DFT results

crystal	system	functional	remark	interfacial O–Au contact density (O in the film, Au in the electrode) [per nm²]	shortest contact distance between film O and electrode Au atoms [angstrom]	⟨d⟩ of O(film)–Au(electrode) contacts [angstrom]	interfacial Ti–Au contact density (Ti in the film, Au in the electrode) [per nm²]	shortest contact distance between film Ti and electrode Au atoms [angstrom]	⟨d⟩ of Ti(film)–Au(electrode) contacts [angstrom]
a shorted capacitor of tetragonal (P4mm) PbTiO3 (001) on SrO-ended SrRuO3(001) and under Au(001)	17 cation planes thick, ending in TiO2, cubic perovskite SrRuO3 and fcc Au strained to fit the film, abrupt single-domain model, polarized away from the top interface, at the interface that the polarization points away from	r2SCAN+rVV10	not checked against measurements; the top electrode is strained by up to 5.7%	13.3	2.32	2.32	26.6	3.23	3.23